r2SCAN+rVV10 gives a free-standing (110) film of 8 cation layers cut from polar orthorhombic (Pca21) HfO2 (polar axis c, with 1 H2O taken up on each face per 36 Å² cell) (remark: not checked against measurements) an excess energy over the bulk monoclinic (P21/c) polymorph and free H2O molecules at 0 K of 335.5 meV per cation and an E_rel of the parent crystal (reference: bulk monoclinic P21/c) of 44.8 meV per cation.

r2SCAN gives a Zn atom (bonded to 4 O at 1.90 to 2.14 Å) in amorphous InGaZnO4 of low density (5.24 g/cm³) (defect-free, quenched sample 6) (remark: such values missed their lab check; a learned potential made the glass) a C_Q (e²qQ/h) of ⁶⁷Zn of 30.8 MHz and a ηQ of 0.30.

LAK + Boltzmann transport with a constant mean free path gives GeIrSc (Pnma, orthorhombic) (at the r2SCAN equilibrium geometry, lattice constants ordered b < a < c) (remark: the same calculation in r2SCAN missed its lab check; the mean Hall coefficient's sign depends on the scattering that is assumed) a weak-field ordinary Hall coefficient at 295 K with the magnetic field along the a axis of 16.4 ×10⁻¹⁰ m³/C, a low-field ordinary Hall constant at 295 K for a field applied along the b direction (positive if hole-like) of 0.050 ×10⁻¹⁰ m³/C, a normal Hall coefficient at 295 K in a weak magnetic field parallel to c (negative for n-type conduction) of -26.7 ×10⁻¹⁰ m³/C and an ordinary RH at 295 K (low-field limit, directional average, negative if electron-like) of -3.40 ×10⁻¹⁰ m³/C.

PBEsol predicts that elemental iron (Im-3m, cubic) (fully relaxed (112)[-1-11] shear deformation) has a d(Fe–Fe) (most elongated Fe–Fe bond, shear strain γ = 17.5%) of 3.086 Å, a d(Fe–Fe) (most elongated Fe–Fe bond, shear strain γ = 19%) of 3.110 Å, a d(Fe–Fe) (most elongated Fe–Fe bond, shear strain γ = 21%) of 3.143 Å and a d(Fe–Fe) (most elongated Fe–Fe bond, shear strain γ = 24.5%) of 3.199 Å.

PBEsol (partly with r2SCAN force constants) + T-matrix and Boltzmann transport predicts that the point defect As_In in zinc-blende indium(III) phosphide (F-43m, cubic) (neutral defects at 1e20 cm⁻³) (remark: the same calculation in r2SCAN missed its lab check; from a small supercell, whose images affect the defect strongly) has a ⟨τph-def⁻¹⟩ at 0.5 THz (IFC perturbation only) of 0.65 ns⁻¹, a ⟨τph-def⁻¹⟩ at 1 THz (IFC perturbation only) of 24 ns⁻¹, a ⟨τph-def⁻¹⟩ at 1.5 THz (IFC perturbation only) of 110 ns⁻¹, a ⟨τph-def⁻¹⟩ at 2 THz (IFC perturbation only) of 40 ns⁻¹ and a ⟨τph-def⁻¹⟩ at 3 THz (IFC perturbation only) of 6.7 ns⁻¹.

rev-vdW-DF2 gives Ir(cyclo[CCH2CH2CHCHCH2CH2CH])(MeCp) adsorbed on Ir(211) (remark: this method missed its lab check; some starts fell apart, so it may be short-lived) a formation energy w.r.t. Ir(s) + CH4(g) + H2(g) of 9.74 eV.

r2SCAN gives Mo impurity at the Ru(0001)/Ti(0001) CSL interface (lowest-energy site, 1 solute atom per 1.01 nm², 16:13 coincidence of surface unit cells, 13.9° in-plane rotation, Ti strained by 2.2% and 2.2%) (remark: an idealized interface, with no sites tried inside the Ti) a nearest Ru neighbour distance from the Mo solute of 2.64 Å, a QTAIM charge of the Mo solute of 0.85 e, an atomic magnetic moment of the Mo solute, Hirshfeld partitioning of 0.00 μB and a Voronoi cell volume of the Mo solute of 13.8 Å^3.

RPBE//rev-vdW-DF2 predicts that the reaction Co(CH3NC(CH2)NCH3)(Me-amd)* → Co(Me-amd)* + CH3NC(CH2)NCH3* on Si-terminated CoSi2(111) (Me-amd: N,N'-dimethylacetamidinate) (remark: the barrier may be too low, as DFT didn't follow the whole path) has an activation energy from the adsorbed reactant of 0.94 eV.

rev-vdW-DF2 gives Al(CH3)BrCl adsorbed on Al-terminated Al3Ti(110) (remark: this method missed its lab check) an adsorption energy E_ads (negative = bound) of -1.82 eV and a formation energy with Al(s), HBr(g), CH4(g), HCl(g) and H2(g) as reference species of -3.34 eV.

ωB97M-V/C-PCM//B3LYP-D4 predicts that the aqueous cleavage of the Si-O bond of SiF2-O in the ring SiF2O(SiH2O) (a cluster model of strained SiO2) by acid hydrolysis with H3O⁺ (3 added explicit waters, c(etchant) = 1 mol/L, along the associative path) (remark: this method missed its lab check; in ωB97M-V/SMD it lies below a neighboring minimum, so is no barrier from that side; probably too high, as the hydronium must stay beside the bond) has a Gibbs energy change from the separated reactants to transition state 2 (Si–O bond scission accompanied by 2 hydrogen transfers) at 25 °C of 8.3 kJ mol⁻¹.

r2SCAN+rVV10 gives wurtzite GaN with Dy on 33.3% of the cation sites (stress-free, one quasi-random Ga32Dy16N48 cell, uniform polarization reversal through the layered hexagonal structure) (remark: this method missed its lab check; real films switch at far lower fields) an intrinsic coercive field for forward switching, from the steepest slope of the energy path of 23.3 MV/cm and an ideal coercive field from the steepest point of the switching energy profile, backward of 24.0 MV/cm.

optB88-vdW//rev-vdW-DF2 gives bond cleavage in MoF5* yielding MoF4* and F* on the Mo/N-terminated (001) facet of β-phase Mo2N (remark: this method puts whole depositions too far uphill) a ΔE_rxn (species adsorbed separately) of -0.36 eV.

transition-state theory on r2SCAN+rVV10 predicts that the reaction Si-O + H2 → Si-H + H-O of one molecule with one Si-O bond in FSG (SiOF) with 7 at.% F (modeled as Si36F8O68) (scission of a representative 1.62 Å bond, with 4 O around the attacked silicon and 2 Si subtending 142° at the leaving oxygen) (remark: not checked against measurements; the glass is a bond-switching model; no tunnelling or back reaction) has a pre-exponential factor including the ZPE term at 25 °C (log10 of the value in s⁻¹) of 8.5, a log10(k/s⁻¹) at 400 °C, with the molecule already next to the bond of -11.9, a log10(r/s⁻¹) for the per-bond rate r at 400 °C and an equilibrium gas pressure of 1 bar of -13.5, a pre-exponential factor including the ZPE term at 400 °C (log10 of the value in s⁻¹) of 8.6, a log10(k/s⁻¹) at 900 °C, with the molecule already next to the bond of -3.3 and a log10(r/s⁻¹) for the per-bond rate r at 900 °C and an equilibrium gas pressure of 1 bar of -5.0.

ωB97M-V//ωB97X-D3(BJ) predicts that the gas-phase dissociative electron attachment e⁻ + GaMe2(tBu) → GaMe(tBu)⁻ + CH3 (remark: not checked against measurements) has a minimum energy thermochemically required for the reaction at 0 K of 2.07 eV.

HSE06-D3(BJ)//r2SCAN+rVV10 with a CCSD(T) cluster correction gives the etch step (*Si)GeCl3 + H(g) → *Si• + GeHCl3(g) (H• breaking the last Ge-Si back bond, from the Ge side) on Si(111):H with one H per top Si (A = 1.15 nm² per surface cell) (remark: not checked against measurements; its electronic state is in doubt) a ΔE_rxn (separated reactants → adsorbed products, before desorption) of -0.80 eV and a product desorption energy of 0.41 eV.

r2SCAN predicts that As on O's site in β-Ga2O3 (C2/m) (on the O site with 3 Ga neighbours at a mean 1.87 Å, net spin 1 μB at charge +2 and 0 μB at charge +1, in a metastable form at charge +2) (remark: one charge is never the lowest (negative U); such values missed their lab check) has an emission FWHM at 0 K for electron capture in charge state +2 of 0.52 eV.

LAK on r2SCAN geometries gives a Ga atom (bonded to 4 O; 3.82 Å from the defect) at an O vacancy holding one H (charge -1; as H on metal; the missing O was bonded to 4 In; nearest metals Ga at 1.6 Å, In at 2.2 Å, In at 2.3 Å, In at 2.6 Å and In at 3.7 Å) in a-InGaO (In:Ga = 3:1) (remark: such values missed their lab check; a learned potential made the glass; it may ionize in a larger cell; metals trap two of the electrons, and in HSE06 such forms are almost never as stable as charge +1) a nuclear quadrupole coupling constant C_Q of ⁷¹Ga of 25.3 MHz.

transition-state theory on optB88-vdW//r2SCAN+rVV10 gives the reaction [C2H3O2]* + Ru(PhEt)(Et-chd) → [C2H3O2]Ru(PhEt)* + Et-chd (Ru(PhEt)(Et-chd) = (1-ethyl-1,4-cyclohexadiene)(ethylbenzene)ruthenium) at a full inhibitor layer of acetic acid (bound by AcOH + NH2* → C2H3O2* + NH3; 4.3 per nm²) on amorphous Si3N4 with 4.3 NH2 and 4.3 NH per nm² (1.16 nm² cell, gas at 10 Pa) (remark: not checked against measurements; from a constrained structure, not a true saddle; its edge-sharing tetrahedra may be unusually reactive; one patch of a glass that a learned potential made; the products lie above the transition state; the slab has a lower form; with estimated vibrations) a log10 of the reaction probability per surface collision at 250 °C of -16.7.

r2SCAN+rVV10 on rev-vdW-DF2 geometries gives an ordered monolayer of the phosphonic acid C8H19O3P (R-PO(OH)2 → RPO3H* + H*, R = octyl, H* on a surface anion) on bare rutile TiO2(110) (remark: this kind of calculation missed its lab check; sensitive to the slab's thickness; at one density or more, not every molecule is bonded to the surface; at one density or more, protons moved, so the layer isn't quite the equation's product) an energetically most favorable coverage on a per-molecule basis (out of 2.61, 3.49 and 5.23) of 2.61 molecules/nm².

B2GP-PLYP-D3(BJ)//ωB97X-D3(BJ) gives the gas-phase dissociative ionization e⁻ + Mo(NtBu)2Cl2 → Mo(NtBu)Cl2⁺ + NtBu + 2 e⁻ (remark: not checked against measurements; the double hybrid and the other functionals disagree) a minimum energy thermochemically required for the reaction at 0 K of 12.84 eV.

PBEsol on r2SCAN geometries gives Nb substituted at the W position in non-crystalline W2N (averaged over the different sites) (remark: not checked against measurements; a learned potential made the glass; some hops end in hardly any well; sites were chosen for an easy hop of the host's atom) an Em into a neighbouring V_W of 1.12 eV and a relative activation energy for vacancy hopping vs W (barrier difference less binding) of -0.78 eV.

B2GP-PLYP-D3(BJ)//ωB97X-D3(BJ) predicts that the gas-phase dissociative ionization e⁻ + Ni(CO)2(NMe3) → Ni(CO)(NMe3)⁺ + CO + 2 e⁻ (remark: not checked against measurements; the double hybrid and the other functionals disagree) has a minimum energy thermochemically required for the reaction at 0 K of 9.09 eV.

r2SCAN with semicore states predicts that an In atom (bonded to 6 O at 2.09 to 2.39 Å) in a-InZnO (In:Zn = 2:1) (quenched, defect-free, sample ID 1) (remark: such values missed their lab check, which had only other elements; a learned potential made the glass) has a ¹¹⁵In nuclear quadrupole coupling constant (C_Q) of 287 MHz.

BEEF-vdW on rescaled rev-vdW-DF2 geometries predicts that Si in place of one Ti atom 5.1 Å below the Si/Ti-terminated Ti5Si3(0001) surface (off-site relaxation of Si) (remark: the same calculation in rev-vdW-DF2 missed its lab check on pure metals) has a Si-for-Ti substitution energy vs. solid silicon and titanium of 2.34 eV.

HSE06 on r2SCAN+rVV10 geometries predicts that polar orthorhombic (Pca21) ZrO2 with Ge on 6.25% of the cation sites (clamped to the polar phase's (111) plane at +2% biaxial strain, in its own lowest orientation, one quasi-random Zr30Ge2O64 cell) (remark: not checked against measurements; the polar phase is strongly distorted; the best-oriented polar phase is strongly distorted) has a ΔE vs. polar Pca21 film of 0.0 meV per formula unit.

PBE0-D3(BJ)//ωB97X-D3(BJ) gives the gas-phase dissociative ionization e⁻ + MgMe → Mg⁺ + CH3 + 2 e⁻ (remark: not checked against measurements) a minimum energy thermochemically required for the reaction at 0 K of 8.69 eV.

r2SCAN predicts that P substituting for Cu at the (211) twin boundary in θ-CuAl2 (substituting for Cu 0.7 Å from the boundary plane, one solute atom per 0.74 nm²) (remark: not checked against measurements) has a segregation energy relative to a substitutional site in bulk CuAl2 (negative = favorable segregation) of -0.21 eV.

r2SCAN+rVV10 predicts that Hf0.5Zr0.5O2:Cr (Pca2₁, 6.25% cation-site substitution, 1.56% of O sites vacant for charge balance) (zero stress, single Hf15Zr15Cr2O63 SQS, single domain, axis 1 ∥ long axis, axis 3 ∥ P (fluorite reference)) (remark: not checked against measurements) has an elastic stiffness C11 of 358 GPa, an elastic stiffness C22 of 389 GPa, an elastic stiffness C33 of 370 GPa, an elastic stiffness C23 of 128 GPa, an elastic stiffness C13 of 108 GPa and an elastic stiffness C12 of 145 GPa.

CCSD(T)//ωB97X-D3(BJ) predicts that the dissociative (e,2e) ionization of gas-phase NH2OH to OH⁺ and neutral NH2 (parent molecule: hydroxylamine) has a minimum energy thermochemically required for the reaction at 0 K of 15.54 eV.

ωB97X-D3(BJ) predicts that the transition state of the gas-phase ligand exchange Cu(iPr-amd) + SiH3N(CH3)2 → Cu(N(CH3)2) + SiH3N(C(CH3)(NCH(CH3)2))(CH(CH3)2) (singlet path, step 1 of 2; iPr-amd: N,N'-diisopropylacetamidinate) has an imaginary frequency ν‡ (absolute value) of 194 cm^-1, a r_Cu–Si (extra reactant–reactant bond) of 2.48 Å, a MBO(Cu–Si) for the additional bond between reactants 1 and 2 of 0.14 and a Hirshfeld charge of the first reactant fragment of 0.12 e.

r2SCAN+rVV10 gives the point defect Ge_W in 2H-tungsten(IV) selenide (P63/mmc, hexagonal) a QTAIM charge of the Ge atom with the defect in the +1 charge state of 0.93 e, a QTAIM charge of the Ge atom with the defect in the -1 charge state of 0.78 e and a QTAIM charge of the Ge atom with the defect in the -2 charge state of 0.95 e.

rev-vdW-DF2 predicts that the reaction SiH3OH* → SiH2OH* + H* on Si-terminated tetragonal WSi2(112) (remark: not checked against measurements) has a ΔE_rxn (species adsorbed separately) of -1.04 eV.